With ωB97X-D3(BJ), we obtain for gaseous MoO(OMe) (name: methoxooxomolybdenum) a shortest central atom–ligand distance d(Mo–O) of 1.676 Å, a longest Mo–O distance from the central atom to a ligand of 1.876 Å and a θ_O-Mo-O of 142 degrees.
With ωB97X-D3(BJ), we obtain for gaseous MoO2Cl2⁺ (doublet, cation of: dichlorodioxomolybdenum) a shortest central atom–ligand distance d(Mo–O) of 1.637 Å, a longest Mo–O distance from the central atom to a ligand of 1.803 Å, a distance from the molybdenum centre to a ligand chlorine atom of 2.165 Å, a θ_Cl-Mo-Cl of 112 degrees, a minimum Cl-Mo-O angle of 110 degrees and a largest ∠Cl–Mo–O of 112 degrees.
With PBE0-D3(BJ), we obtain for gaseous Mo(OiPr)5 a minimum Mo-O distance from the central atom to a ligand of 1.842 Å, a largest Mo-O separation between central Mo and a ligand O of 1.928 Å, a partial charge on the central Mo from IAO population analysis of 1.74 e and a central-atom Mo charge from Bader charge analysis of 2.59 e.